First-principles data

crystal & space group & system & theory & remark & result \\
\hline
Ni$_{3}$CoSi$_{8}$ & Pm$\bar{3}$m & uniaxial [110] strain of -1.5% & r2SCAN & - & V/N 12.7 Å3/atom \\
Zn$_{2}$MgO$_{3}$ & P$\bar{3}$m1 & - & LDA & doubtful: it includes the strain energy of another functional's geometry & total energy with respect to the Imm2 structure 23.25 meV atom⁻¹ \\